Simulation summary

formula; system; method; remark; result
In2O3 (Ia-3) with S on 4.17% of the O sites (1.9×10²¹ cm⁻³); periodic array of neutral dopants, at the undoped r2SCAN lattice, no spin-orbit coupling; TASK on r2SCAN geometries; not checked against measurements; ratio of free-carrier concentration in the host bands to dopant concentration 0.00
gas-phase ligand exchange Rh(Me-amd)(CO)2 + Si2H6 → RhH(CO)2 + CH3NC(CH3)N(CH3)SiH2SiH3; Me-amd: N,N'-dimethylacetamidinate; PBE0-D3(BJ)//ωB97X-D3(BJ); not checked against measurements; ΔrH(298 K) 76.5 kJ/mol
a-In2O3; "In atom (neighbours O at 2.07, 2.18, 2.18, 2.29 and 2.31 Å; H at 1.91 Å; nearest metal In at 3.16 Å; 1.91 Å from the defect) at an O vacancy holding two H (charge 0; as two H on metals; the missing O was bonded to 4 In; nearest metals In at 2.1 Å, In at 2.2 Å, In at 2.4 Å, In at 2.9 Å and In at 3.9 Å)"; LAK ΔSCF on r2SCAN geometries; "not checked against measurements; a learned potential made the glass"; In 3d chemical shift in binding energy, referenced to the average of all In sites in the defect-free film -0.16 eV
reactant complex of the gas-phase oxygen transfer NbHCp2 + N2O → NbH(O)Cp2 + N2; triplet; PW6B95-D3(BJ)//ωB97X-D3(BJ); not checked against measurements; H_rel (298 K, separated reactants as zero) -31.3 kJ/mol